Relaxed structures from a DFT study of interstitial H in amorphous In-Sb oxide (In:Sb = 5:1)

They can include metastable forms and reference structures, such as a clean host or a free molecule. Learned potentials proposed many of the starting structures, and made any amorphous part.

A periodic cell (HIn50O100Sb10, charge +1), relaxed in r2SCAN:
161
Lattice="12.8033 0 0 0 12.8033 0 0 0 12.8033" pbc="T T T"
O 10.189 0.168 0.023
In 0.15 3.087 0.312
O 9.054 9.782 0.349
O 4.333 4.678 0.523
O 11.911 10.869 0.605
O 4.236 7.285 0.823
Sb 1.09 11.064 0.816
In 3.71 2.704 0.977
O 7.57 12.473 1.006
O 3.135 11.565 1.061
O 1.775 2.152 1.183
O 5.681 2.225 1.368
O 7.887 7.586 1.448
O 0.001 7.726 1.448
In 2.166 7.971 1.389
O 5.627 10.294 1.445
O 8.279 2.426 1.455
In 11.706 5.959 1.504
O 6.951 4.968 1.571
O 11.797 2.015 1.715
O 10.067 4.784 1.714
In 5.891 8.245 1.665
O 0.581 4.737 1.771
In 11.316 12.715 1.768
O 0.59 12.441 2.122
In 9.192 9.1 2.289
O 1.296 9.861 2.337
In 10.055 2.843 2.51
Sb 6.9 3.242 2.549
In 4.445 5.595 2.465
Sb 4.16 10.908 2.573
In 8.624 6.035 2.702
O 10.379 7.518 2.693
O 3.892 9.028 2.906
O 9.748 0.363 3.038
O 2.524 6.664 3.042
In 7.587 12.454 3.026
In 1.208 1.594 3.116
O 2.969 4.126 3.116
O 7.931 10.296 3.283
O 5.674 6.976 3.399
Sb 1.3 5.095 3.547
In 12.212 8.323 3.458
O 5.411 12.085 3.469
O 5.465 4.015 3.561
O 8.275 4.144 3.699
O 7.069 1.679 3.8
O 3.228 1.453 3.854
O 12.464 6.143 3.88
O 11.612 10.295 3.991
O 2.916 11.399 4.008
O 0.563 3.365 4.135
In 0.804 11.138 4.072
O 0.213 0.418 4.502
H 6.476 1.739 4.59
O 10.406 2.743 4.594
O 8.273 7.172 4.585
In 3.999 3.135 4.717
In 3.211 8.018 4.68
O 1.119 8.497 4.752
In 9.868 0.671 5.086
In 4.13 12.776 5.102
O 7.987 12.269 5.168
In 7.44 10.292 5.291
O 1.719 5.485 5.462
In 6.296 6.683 5.471
In 11.961 3.597 5.641
O 11.084 8.032 5.58
In 8.477 3.659 5.774
O 4.28 6.708 5.931
O 6.065 8.951 5.937
O 5.411 1.831 6.027
O 6.553 4.467 6.124
In 0.283 7.038 6.064
In 11.265 10.205 6.137
O 9.724 5.388 6.193
Sb 9.321 7.4 6.245
O 0.523 11.079 6.231
O 3.392 9.38 6.285
O 5.545 11.549 6.294
O 8.655 1.732 6.386
O 10.97 12.35 6.368
In 0.643 0.445 6.509
O 8.951 9.364 6.506
O 2.734 0.28 6.631
O 3.792 4.024 6.573
In 7.082 0.481 6.918
O 0.572 2.581 6.879
O 12.34 5.319 6.969
O 7.651 6.957 7.185
In 1.787 4.244 7.315
Sb 5.016 9.908 7.326
O 10.82 3.345 7.482
Sb 5.476 3.472 7.509
O 0.407 8.51 7.527
In 1.815 10.084 7.468
Sb 10.621 5.209 8.017
In 3.953 6.512 8.006
O 10.325 7.175 8.051
O 7.083 2.702 8.198
O 8.459 12.019 8.199
In 3.869 0.276 8.329
O 10.716 10.243 8.269
O 3.623 10.886 8.343
O 2.041 5.971 8.433
In 10.499 12.476 8.402
O 12.639 0.444 8.463
O 4.901 8.272 8.452
O 5.869 0.323 8.601
O 5.543 5.194 8.573
O 4.174 2.504 8.652
In 8.562 9.792 8.751
O 6.393 10.258 8.805
In 12.256 2.533 8.902
O 8.934 4.76 8.979
In 7.389 6.216 9.185
In 12.021 8.833 9.175
O 10.279 1.692 9.336
O 1.222 3.483 9.417
O 0.946 10.366 9.502
O 11.603 5.067 9.677
O 2.567 0.483 9.943
In 8.274 2.856 9.866
O 7.913 8.105 9.908
In 7.117 12.229 9.906
In 0.602 12.397 10.212
In 3.005 2.659 10.355
In 0.965 5.519 10.427
In 5.449 8.9 10.432
O 0.47 7.629 10.481
O 11.175 12.271 10.483
O 3.63 7.593 10.61
In 2.246 9.15 10.691
O 8.379 10.789 10.794
O 8.417 0.904 10.927
O 2.928 4.702 10.952
O 11.005 9.217 10.968
O 3.943 10.323 11.11
Sb 10.443 1.261 11.265
O 12.341 1.827 11.295
O 5.606 6.145 11.312
O 6.783 3.007 11.386
O 8.341 5.804 11.404
In 10.386 5.087 11.48
O 9.76 3.086 11.571
In 3.703 12.341 11.721
O 5.905 12.395 11.676
In 10.27 10.944 11.882
O 3.828 1.666 11.987
Sb 3.777 6.141 11.993
In 8.54 7.883 12.031
O 12.416 4.821 12.128
O 1.459 12.124 12.06
O 6.542 8.821 12.21
In 6.734 4.785 12.347
In 12.265 8.222 12.278
O 10.57 6.938 12.534
O 1.981 6.575 12.559
O 1.39 9.377 12.59
In 7.039 1.329 12.66
In 7.048 10.816 12.708

A periodic cell (HIn50O100Sb10, charge +1), relaxed in HSE06:
161
Lattice="12.8033 0 0 0 12.8033 0 0 0 12.8033" pbc="T T T"
O 9.047 9.747 0.314
In 0.172 3.135 0.351
O 4.219 4.685 0.592
O 11.916 10.941 0.629
Sb 1.086 11.084 0.832
In 3.736 2.683 0.929
O 4.205 7.283 0.852
O 7.571 12.434 1.003
O 3.145 11.546 1.069
O 1.794 2.223 1.241
O 5.699 2.205 1.309
O 7.859 7.567 1.425
In 2.138 7.976 1.409
O 5.625 10.249 1.442
O 8.294 2.399 1.469
O 6.963 4.915 1.535
O 12.784 7.758 1.473
In 11.645 6.019 1.621
O 11.751 2.055 1.661
In 5.867 8.208 1.659
In 11.327 12.767 1.739
O 0.531 4.793 1.791
O 10.041 4.811 1.794
O 0.604 12.482 2.123
In 9.143 9.081 2.248
O 1.306 9.89 2.346
In 10.047 2.861 2.525
Sb 6.886 3.21 2.517
In 4.381 5.584 2.503
Sb 4.164 10.885 2.571
In 8.547 6.02 2.709
O 10.361 7.564 2.713
O 9.768 0.318 3.047
O 3.908 9.024 2.952
In 7.6 12.422 3.021
O 2.49 6.682 3.058
In 1.269 1.629 3.161
O 2.926 4.165 3.243
O 7.957 10.282 3.304
O 5.714 6.909 3.361
O 5.426 3.957 3.488
In 12.201 8.373 3.471
O 5.412 12.051 3.453
Sb 1.261 5.122 3.571
O 8.22 4.115 3.695
O 7.031 1.642 3.753
O 3.264 1.467 3.888
O 12.44 6.185 3.877
O 2.928 11.402 3.998
O 0.502 3.396 4.118
O 11.674 10.315 4.058
In 0.819 11.192 4.076
O 0.282 0.452 4.53
H 6.483 1.717 4.563
O 10.395 2.716 4.59
O 8.265 7.148 4.582
In 3.159 8.036 4.698
In 4.032 3.139 4.754
O 1.094 8.487 4.777
In 9.856 0.646 5.087
In 4.144 12.758 5.091
O 7.969 12.254 5.166
In 7.466 10.274 5.305
In 6.282 6.696 5.447
O 1.667 5.524 5.478
O 11.049 8.036 5.575
In 11.933 3.564 5.651
In 8.425 3.656 5.759
O 4.274 6.722 5.896
O 6.06 8.968 5.946
O 5.431 1.857 6.057
O 6.509 4.463 6.103
In 0.222 7.056 6.073
O 9.688 5.353 6.194
Sb 9.306 7.381 6.239
In 11.35 10.189 6.181
O 0.579 11.123 6.248
O 8.623 1.732 6.341
O 3.384 9.374 6.304
O 5.532 11.551 6.301
O 10.947 12.32 6.365
In 0.72 0.47 6.528
O 8.918 9.323 6.536
O 2.795 0.334 6.634
O 3.785 4.019 6.607
In 7.086 0.47 6.911
O 0.581 2.596 6.863
O 12.301 5.322 6.943
O 7.626 6.93 7.144
In 1.765 4.277 7.285
Sb 5.01 9.912 7.324
O 10.845 3.337 7.509
Sb 5.485 3.474 7.517
O 0.322 8.588 7.491
In 1.824 10.088 7.484
Sb 10.607 5.197 8.003
In 3.973 6.499 7.959
O 10.278 7.138 8.008
O 7.099 2.739 8.199
O 8.466 12.005 8.196
In 3.906 0.284 8.335
O 10.718 10.232 8.277
O 3.633 10.908 8.32
O 2.067 5.977 8.421
In 10.509 12.454 8.395
O 12.666 0.436 8.453
O 4.833 8.289 8.458
O 5.903 0.316 8.601
O 5.563 5.212 8.557
O 4.229 2.506 8.685
In 8.559 9.787 8.741
O 6.384 10.231 8.8
In 12.275 2.506 8.894
O 8.939 4.747 8.973
In 7.431 6.219 9.129
In 12.064 8.903 9.221
O 10.298 1.655 9.316
O 1.227 3.49 9.375
O 0.978 10.367 9.518
O 11.594 5.132 9.65
O 2.576 0.487 9.922
In 8.291 2.845 9.861
O 7.99 8.076 9.873
In 7.146 12.227 9.906
In 0.614 12.418 10.223
In 2.995 2.679 10.324
In 0.967 5.506 10.386
In 5.394 8.93 10.422
O 0.498 7.627 10.463
O 11.189 12.251 10.472
O 3.641 7.614 10.69
In 2.242 9.147 10.742
O 8.398 10.786 10.784
O 8.442 0.902 10.912
O 2.899 4.708 10.981
O 11.072 9.218 11.019
O 3.921 10.35 11.093
Sb 10.472 1.249 11.235
O 12.361 1.793 11.256
O 6.838 2.991 11.403
O 8.377 5.809 11.402
O 5.562 6.084 11.378
O 9.805 3.08 11.521
In 10.436 5.079 11.467
In 3.701 12.35 11.708
O 5.917 12.387 11.665
In 10.286 10.936 11.888
O 3.776 1.664 11.955
O 12.475 4.763 12.04
Sb 3.747 6.134 12.037
In 8.53 7.875 11.995
O 6.541 8.823 12.149
O 1.475 12.116 12.065
In 6.789 4.78 12.318
In 12.306 8.137 12.273
O 1.962 6.612 12.58
O 10.61 6.89 12.553
O 1.365 9.393 12.614
In 7.098 1.303 12.657
In 7.033 10.798 12.691
O 10.198 0.172 12.792

A periodic cell (In50O100Sb10), relaxed in HSE06:
160
Lattice="12.8033 0 0 0 12.8033 0 0 0 12.8033" pbc="T T T"
O 12.152 10.315 0.104
O 9.06 9.705 0.299
In 0.308 3.335 0.606
O 4.064 4.527 0.609
Sb 1.132 10.923 0.738
O 4.264 7.087 0.838
In 3.808 2.493 0.951
O 7.694 12.363 0.972
O 3.123 11.572 1.091
O 5.76 1.995 1.227
In 2.201 7.693 1.242
O 5.573 10.221 1.343
O 1.833 2.237 1.417
O 8.359 2.448 1.402
O 0.136 7.706 1.398
O 6.851 4.728 1.542
O 7.866 7.555 1.481
O 11.626 2.297 1.611
In 5.859 8.177 1.586
In 11.315 0.259 1.813
In 11.522 6.189 1.835
O 0.513 4.972 1.882
O 0.387 12.312 1.896
O 9.906 5.017 2.108
In 9.099 9.097 2.276
O 1.263 9.9 2.391
In 4.374 5.461 2.479
Sb 4.166 10.844 2.533
Sb 6.865 2.969 2.553
In 9.966 3.035 2.635
O 10.602 7.926 2.692
In 8.124 5.947 2.801
O 4.035 8.98 2.977
In 7.563 12.462 3.012
O 9.749 0.358 3.078
O 2.561 6.662 3.064
O 5.282 3.757 3.294
O 5.86 6.717 3.299
In 12.446 8.639 3.287
O 7.863 10.29 3.276
In 1.519 2.007 3.439
O 5.415 11.969 3.439
O 2.814 4.124 3.509
Sb 1.236 5.243 3.695
O 7.026 1.525 3.77
O 8.063 4.032 3.788
O 3.466 1.536 3.948
O 12.461 6.369 3.917
In 0.824 11.368 3.974
O 2.931 11.388 3.958
O 11.727 10.445 4.084
O 0.309 3.577 4.17
O 0.422 0.598 4.42
O 8.234 7.183 4.591
O 10.33 2.713 4.663
In 3.123 8.12 4.688
O 1.104 8.556 4.799
In 4.255 3.176 4.934
In 9.772 0.667 5.115
In 4.148 12.718 5.05
O 7.997 12.201 5.19
In 7.438 10.242 5.28
In 6.21 6.734 5.458
O 1.619 5.669 5.578
O 10.946 8.081 5.609
In 11.778 3.614 5.757
In 8.196 3.632 5.876
O 4.203 6.757 5.851
O 5.977 8.985 5.92
O 6.234 4.457 6.01
In 0.087 7.151 6.011
In 11.466 10.195 6.165
O 0.647 11.21 6.18
O 9.61 5.302 6.296
Sb 9.25 7.365 6.256
O 3.338 9.448 6.298
O 5.521 11.595 6.296
O 10.989 12.356 6.303
O 5.37 1.919 6.355
In 0.731 0.513 6.485
O 8.603 1.732 6.473
O 2.818 0.436 6.584
O 8.755 9.256 6.594
In 7.044 0.422 6.824
O 0.514 2.624 6.829
O 3.672 4.045 6.76
O 12.227 5.4 6.949
O 7.555 6.829 7.122
In 1.643 4.359 7.332
Sb 4.96 9.95 7.322
O 0.215 8.701 7.426
In 1.797 10.164 7.497
Sb 5.404 3.519 7.644
O 10.87 3.413 7.724
In 3.866 6.538 7.909
O 10.173 7.199 8.043
Sb 10.609 5.287 8.11
O 7.209 3.189 8.183
O 10.706 10.2 8.214
O 8.449 11.938 8.161
In 3.976 0.384 8.27
O 3.629 11.029 8.269
In 10.488 12.389 8.315
O 12.669 0.37 8.384
O 4.682 8.347 8.438
O 1.974 6.077 8.482
O 5.997 0.436 8.614
O 5.454 5.301 8.562
In 8.536 9.728 8.71
O 6.359 10.233 8.748
In 12.309 2.407 8.913
O 4.308 2.504 8.865
In 7.351 6.116 9.096
O 9.022 4.831 9.183
In 12.014 8.856 9.223
O 10.246 1.538 9.257
O 1.209 3.504 9.336
O 0.992 10.326 9.514
O 11.66 5.478 9.702
O 2.581 0.468 9.842
In 8.435 2.771 9.793
O 7.708 8.015 9.848
In 7.156 12.172 9.866
In 0.613 12.394 10.188
In 2.893 2.594 10.349
In 5.525 8.831 10.374
O 11.141 12.095 10.377
In 1.061 5.555 10.456
O 0.54 7.77 10.555
O 3.799 7.518 10.733
In 2.344 9.078 10.717
O 8.352 10.673 10.74
O 3.061 4.628 10.795
O 10.695 8.903 10.878
O 8.54 0.769 10.959
O 12.44 1.54 10.994
O 4.032 10.292 10.971
Sb 10.539 1.111 11.175
O 7 2.912 11.344
O 9.972 2.993 11.44
O 5.725 5.878 11.417
In 10.577 5.048 11.484
O 8.565 5.829 11.58
In 3.722 12.255 11.632
O 5.952 12.353 11.639
In 10.293 10.796 11.799
O 12.61 4.505 11.881
In 8.588 7.896 11.933
O 3.661 1.543 11.972
Sb 3.886 5.94 11.962
O 1.54 11.953 11.972
O 6.571 8.751 12.198
In 7.056 4.654 12.347
In 12.22 8.242 12.301
O 2.045 6.362 12.401
In 7.2 1.225 12.622
O 10.801 6.764 12.679
O 1.861 9.287 12.721
In 7.043 10.758 12.675
O 10.468 0.003 12.761

A periodic cell (In50O100Sb10), relaxed in r2SCAN:
160
Lattice="12.8033 0 0 0 12.8033 0 0 0 12.8033" pbc="T T T"
O 10.209 0.153 0.015
In 0.169 3.079 0.324
O 9.06 9.759 0.34
O 4.295 4.637 0.552
O 11.921 10.841 0.584
O 4.241 7.252 0.83
Sb 1.099 11.05 0.802
In 3.739 2.646 1.004
O 3.139 11.551 1.041
O 7.586 12.456 1.001
O 1.79 2.144 1.206
O 8.309 2.492 1.347
O 5.702 2.169 1.368
O 0.002 7.714 1.439
In 2.17 7.947 1.389
O 5.615 10.272 1.424
In 11.733 5.934 1.494
O 7.872 7.577 1.454
O 6.929 4.923 1.613
O 11.804 2.012 1.704
O 10.089 4.775 1.7
In 5.876 8.226 1.674
O 0.625 4.73 1.772
In 11.336 12.707 1.763
O 0.601 12.429 2.104
In 9.171 9.103 2.298
O 1.298 9.846 2.323
In 10.045 2.818 2.496
In 4.475 5.545 2.482
Sb 6.936 3.14 2.599
Sb 4.157 10.896 2.556
In 8.622 6.011 2.682
O 10.367 7.52 2.68
O 3.885 9.018 2.895
O 9.783 0.365 3.026
O 2.533 6.651 3.045
In 7.559 12.555 3.038
In 1.236 1.595 3.138
O 2.989 4.113 3.199
O 7.926 10.335 3.263
O 5.648 6.976 3.422
In 12.2 8.306 3.447
O 5.402 12.065 3.456
O 5.493 3.987 3.56
Sb 1.319 5.082 3.563
O 8.309 4.16 3.693
O 7.202 1.683 3.819
O 3.261 1.456 3.855
O 12.47 6.133 3.862
O 11.603 10.283 3.972
O 2.907 11.395 3.982
O 0.547 3.362 4.14
In 0.806 11.107 4.064
O 0.238 0.392 4.485
O 10.403 2.727 4.588
O 8.266 7.166 4.582
In 3.211 8.009 4.674
O 1.114 8.5 4.734
In 4.1 3.097 4.762
In 9.832 0.679 5.08
In 4.125 12.761 5.084
O 8.005 12.258 5.189
In 7.442 10.292 5.266
O 1.708 5.503 5.477
In 6.289 6.671 5.482
In 11.937 3.589 5.644
O 11.086 8.021 5.574
In 8.402 3.604 5.729
O 6.072 8.959 5.941
O 4.274 6.727 5.952
O 6.511 4.465 6.129
In 0.277 7.043 6.057
In 11.235 10.212 6.111
O 5.308 1.844 6.208
O 9.691 5.36 6.212
Sb 9.316 7.38 6.239
O 3.394 9.415 6.247
O 0.506 11.054 6.223
O 5.542 11.562 6.269
O 10.976 12.363 6.348
In 0.627 0.427 6.495
O 8.698 1.73 6.468
O 8.955 9.351 6.486
O 2.717 0.257 6.614
O 3.775 4.048 6.603
In 7.047 0.523 6.845
O 0.567 2.569 6.871
O 12.325 5.321 6.955
O 7.645 6.956 7.193
In 1.773 4.243 7.312
Sb 5.01 9.927 7.31
O 10.84 3.343 7.512
Sb 5.447 3.475 7.55
O 0.463 8.477 7.543
In 1.826 10.094 7.461
Sb 10.619 5.206 8.02
In 3.936 6.513 8.02
O 10.324 7.176 8.04
O 7.084 2.758 8.215
O 10.729 10.231 8.246
O 8.463 11.99 8.185
In 3.887 0.329 8.291
O 3.632 10.922 8.319
O 4.838 8.305 8.445
In 10.491 12.47 8.385
O 12.645 0.42 8.453
O 2.031 5.955 8.457
O 5.891 0.333 8.579
O 5.534 5.217 8.591
O 4.163 2.525 8.718
In 8.563 9.783 8.734
O 6.393 10.25 8.79
In 12.267 2.505 8.893
O 8.957 4.768 9.021
In 7.389 6.196 9.193
In 12.036 8.825 9.158
O 10.293 1.67 9.33
O 1.21 3.473 9.42
O 0.964 10.343 9.496
O 11.612 5.119 9.681
O 2.573 0.465 9.921
In 8.287 2.842 9.864
O 7.899 8.094 9.902
In 7.128 12.224 9.88
In 0.614 12.368 10.194
In 2.968 2.635 10.389
In 0.964 5.516 10.434
In 5.456 8.898 10.415
O 0.475 7.63 10.49
O 11.185 12.256 10.472
O 3.663 7.547 10.612
In 2.251 9.091 10.687
O 8.38 10.775 10.784
O 8.438 0.886 10.919
O 11.012 9.219 10.944
O 2.911 4.675 10.974
O 3.933 10.292 11.089
Sb 10.462 1.247 11.258
O 12.358 1.814 11.295
O 6.79 2.987 11.378
O 8.345 5.794 11.431
O 5.621 6.077 11.355
O 9.784 3.078 11.542
In 10.391 5.088 11.476
In 3.711 12.314 11.69
O 5.912 12.37 11.653
In 10.265 10.935 11.871
O 3.809 1.628 11.998
Sb 3.789 6.099 12.01
In 8.53 7.87 12.035
O 1.464 12.111 12.045
O 12.417 4.81 12.142
O 6.54 8.811 12.2
In 12.254 8.24 12.281
In 6.774 4.735 12.394
O 1.99 6.576 12.544
O 10.575 6.94 12.524
O 1.402 9.361 12.584
In 7.071 1.315 12.656
In 7.051 10.806 12.707

A periodic cell (HIn50O100Sb10, charge -1), relaxed in r2SCAN:
161
Lattice="12.8033 0 0 0 12.8033 0 0 0 12.8033" pbc="T T T"
O 10.319 0.067 0.03
In 0.184 3.062 0.327
O 12.068 10.51 0.279
O 9.103 9.805 0.372
O 4.348 4.558 0.515
O 4.359 7.114 0.779
Sb 1.162 10.983 0.821
O 7.646 12.495 1.033
In 3.752 2.608 1.052
O 1.792 2.101 1.204
O 3.153 11.485 1.164
In 2.258 7.829 1.299
O 5.734 2.197 1.427
O 8.319 2.587 1.353
O 0.117 7.664 1.387
O 5.657 10.251 1.427
In 11.783 5.956 1.482
O 7.945 7.627 1.49
O 6.919 5.001 1.647
In 5.926 8.208 1.594
O 11.77 2.085 1.728
O 10.121 4.825 1.728
In 11.295 0.02 1.847
O 0.631 4.694 1.77
O 0.493 12.43 1.984
In 9.222 9.177 2.348
In 4.495 5.542 2.446
O 1.036 9.873 2.405
In 10.031 2.896 2.559
Sb 6.952 3.215 2.627
O 3.565 8.946 2.601
In 8.698 6.085 2.7
O 10.449 7.605 2.678
Sb 4.269 10.801 2.707
O 2.546 6.574 3.027
O 9.733 0.446 3.065
In 1.226 1.608 3.14
In 7.463 12.63 3.068
O 2.997 4.067 3.158
O 7.957 10.415 3.278
O 5.301 12.407 3.274
O 5.556 7.082 3.422
In 12.321 8.388 3.353
O 5.506 4.048 3.605
Sb 1.328 5.054 3.559
O 8.334 4.243 3.707
O 12.507 6.16 3.838
O 3.192 1.508 3.926
O 7.298 1.794 3.87
H 5.181 10.016 3.995
O 11.536 10.3 3.992
O 2.882 11.381 4.014
O 0.503 3.355 4.132
In 0.781 11.136 4.083
O 0.215 0.391 4.46
In 3.271 8.046 4.546
O 10.381 2.758 4.649
O 8.268 7.189 4.586
O 1.149 8.486 4.745
In 4.088 3.137 4.784
In 9.776 0.696 5.12
In 4.099 12.777 5.055
In 7.373 10.299 5.246
O 7.943 12.286 5.211
O 1.687 5.436 5.486
In 6.291 6.678 5.465
O 11.068 8.016 5.596
In 8.403 3.608 5.73
In 11.942 3.61 5.681
O 4.266 6.717 5.876
In 0.261 7.034 6
O 6.122 8.921 6.05
In 11.19 10.206 6.105
O 5.312 1.864 6.215
O 6.52 4.455 6.155
O 9.699 5.367 6.237
O 3.394 9.362 6.229
O 0.481 11.049 6.232
O 5.512 11.546 6.245
Sb 9.309 7.391 6.256
O 10.968 12.385 6.35
In 0.62 0.421 6.491
O 8.683 1.749 6.532
O 8.93 9.368 6.483
O 2.707 0.284 6.61
O 3.77 4.068 6.637
In 7.023 0.531 6.879
O 0.565 2.564 6.884
O 12.321 5.338 6.97
O 7.647 6.922 7.195
Sb 4.983 9.915 7.314
In 1.762 4.247 7.365
In 1.798 10.026 7.432
O 0.434 8.429 7.547
O 10.857 3.361 7.572
Sb 5.444 3.465 7.571
In 3.926 6.512 7.929
Sb 10.621 5.23 8.051
O 10.302 7.197 8.071
O 10.729 10.228 8.244
O 8.462 12.005 8.214
In 3.857 0.3 8.301
O 7.054 2.737 8.289
O 3.581 10.91 8.285
In 10.502 12.457 8.391
O 12.662 0.405 8.465
O 2.04 5.976 8.486
O 4.771 8.31 8.46
O 5.864 0.293 8.597
O 5.509 5.223 8.569
O 4.153 2.495 8.715
In 8.55 9.78 8.724
O 6.377 10.252 8.786
In 12.289 2.484 8.913
O 8.951 4.772 9.046
In 7.348 6.175 9.211
In 12.001 8.76 9.162
O 10.313 1.653 9.355
O 1.207 3.477 9.456
O 0.962 10.31 9.505
O 11.63 5.218 9.699
O 2.576 0.463 9.946
In 8.341 2.83 9.877
O 7.825 8.093 9.889
In 7.121 12.219 9.907
In 0.646 12.332 10.208
In 2.99 2.589 10.412
In 5.532 8.881 10.415
In 1.033 5.56 10.509
O 11.203 12.234 10.463
O 0.5 7.702 10.563
O 3.755 7.557 10.686
In 2.317 9.101 10.688
O 8.367 10.759 10.789
O 3.035 4.64 10.856
O 10.794 9.062 10.872
O 8.483 0.866 10.973
O 4.01 10.31 11.046
Sb 10.492 1.221 11.284
O 12.39 1.766 11.323
O 5.739 5.998 11.284
O 6.86 2.993 11.408
In 10.453 5.111 11.495
O 8.442 5.83 11.481
O 9.851 3.073 11.556
O 5.948 12.383 11.703
In 10.29 10.889 11.817
In 3.74 12.269 11.797
Sb 3.903 6.009 11.948
O 3.839 1.59 12.042
In 8.646 7.924 12.008
O 1.529 12.036 12.047
O 12.467 4.78 12.125
O 6.614 8.8 12.221
In 12.241 8.399 12.323
In 6.899 4.739 12.429
O 2.078 6.418 12.477
O 10.663 6.954 12.578
In 7.079 1.33 12.693
O 1.641 9.308 12.658
In 7.094 10.82 12.758

A periodic cell (HIn50O100Sb10, charge -1), relaxed in HSE06:
161
Lattice="12.8033 0 0 0 12.8033 0 0 0 12.8033" pbc="T T T"
O 12.154 10.384 0.134
O 9.081 9.738 0.32
In 0.324 3.296 0.572
O 4.097 4.495 0.608
O 4.345 7.02 0.804
Sb 1.174 10.965 0.781
In 3.827 2.472 0.976
O 7.722 12.397 0.998
O 3.176 11.457 1.15
O 5.796 2.058 1.27
In 2.286 7.76 1.285
O 1.847 2.201 1.383
O 8.368 2.534 1.379
O 0.198 7.694 1.448
O 5.665 10.159 1.411
O 7.94 7.569 1.484
In 5.921 8.121 1.521
O 11.672 2.269 1.621
O 6.873 4.826 1.569
In 11.337 0.229 1.815
In 11.602 6.163 1.81
O 0.533 4.908 1.875
O 0.449 12.411 1.893
O 10.003 4.952 2.06
In 9.136 9.134 2.297
O 1.092 9.962 2.422
In 4.381 5.467 2.476
In 10.001 2.968 2.647
Sb 6.901 3.065 2.567
O 3.583 8.881 2.617
O 10.585 7.869 2.693
Sb 4.272 10.745 2.672
In 8.31 5.983 2.766
In 7.472 12.533 3.026
O 9.777 0.486 3.071
O 2.558 6.567 3.073
O 5.315 12.32 3.223
O 5.771 6.836 3.3
In 12.419 8.616 3.316
O 7.941 10.37 3.292
In 1.456 1.944 3.389
O 5.324 3.819 3.361
O 2.807 4.054 3.477
Sb 1.245 5.184 3.69
O 7.172 1.649 3.804
O 8.108 4.132 3.78
O 12.47 6.315 3.925
O 3.388 1.535 3.971
H 5.149 9.974 3.989
In 0.804 11.352 4.01
O 2.912 11.354 3.997
O 11.674 10.432 4.104
O 0.288 3.529 4.165
O 0.373 0.574 4.45
O 8.256 7.191 4.574
In 3.152 8.136 4.579
O 10.287 2.76 4.718
O 1.116 8.524 4.795
In 4.202 3.161 4.918
In 4.132 12.714 5.016
In 9.741 0.674 5.124
O 7.946 12.233 5.185
In 7.408 10.249 5.263
In 6.233 6.713 5.419
O 1.613 5.59 5.585
O 10.975 8.06 5.606
In 8.245 3.616 5.831
In 11.791 3.631 5.775
O 4.213 6.766 5.785
O 6.304 4.463 6.038
In 0.123 7.121 6.012
O 6.053 8.946 6.024
Sb 9.266 7.374 6.249
In 11.405 10.188 6.174
O 0.61 11.188 6.208
O 5.372 1.925 6.335
O 9.628 5.318 6.304
O 3.349 9.393 6.278
O 5.512 11.571 6.263
O 10.941 12.343 6.313
In 0.739 0.501 6.502
O 8.601 1.729 6.517
O 2.82 0.427 6.586
O 8.807 9.289 6.557
O 3.694 4.063 6.743
In 7.021 0.435 6.841
O 0.511 2.613 6.849
O 12.233 5.401 6.976
O 7.571 6.848 7.104
Sb 4.956 9.931 7.319
In 1.664 4.332 7.357
O 0.233 8.65 7.453
In 1.792 10.112 7.475
Sb 5.417 3.516 7.629
O 10.871 3.424 7.748
In 3.867 6.546 7.829
O 10.18 7.218 8.048
Sb 10.604 5.301 8.125
O 7.18 3.138 8.237
O 10.711 10.192 8.242
O 8.443 11.937 8.176
In 3.95 0.361 8.286
O 3.608 11.002 8.25
In 10.487 12.389 8.332
O 12.666 0.363 8.397
O 5.444 5.311 8.53
O 2.003 6.064 8.483
O 4.659 8.341 8.45
O 5.968 0.391 8.623
In 8.527 9.734 8.693
O 4.291 2.505 8.837
O 6.349 10.228 8.764
In 12.316 2.406 8.924
In 7.325 6.126 9.066
O 8.999 4.849 9.182
In 12.014 8.826 9.238
O 10.257 1.54 9.268
O 1.219 3.497 9.351
O 0.998 10.319 9.521
O 11.655 5.5 9.715
O 2.567 0.485 9.849
In 8.441 2.79 9.817
O 7.731 8.012 9.829
In 7.156 12.168 9.891
In 0.637 12.382 10.201
In 2.92 2.577 10.364
In 5.536 8.829 10.382
O 11.156 12.105 10.389
In 1.083 5.57 10.471
O 0.556 7.763 10.559
In 2.358 9.076 10.724
O 8.373 10.671 10.745
O 3.056 4.612 10.819
O 3.824 7.527 10.766
O 10.714 8.899 10.92
O 8.542 0.783 10.966
O 12.45 1.545 11.018
O 4.044 10.291 10.991
Sb 10.547 1.121 11.185
O 7.021 2.935 11.381
O 9.994 3.007 11.441
O 5.742 5.841 11.367
In 10.61 5.069 11.514
O 8.62 5.854 11.635
O 5.978 12.341 11.68
In 10.318 10.808 11.81
In 3.755 12.22 11.752
O 12.637 4.503 11.875
In 8.664 7.935 11.896
O 3.722 1.521 11.986
Sb 3.909 5.925 11.967
O 1.577 11.982 12
O 6.622 8.747 12.185
In 7.087 4.687 12.369
O 2.082 6.389 12.431
In 12.31 8.297 12.352
In 7.222 1.254 12.654
O 10.892 6.79 12.682
O 1.762 9.291 12.702
In 7.074 10.762 12.723
O 10.456 0.022 12.773
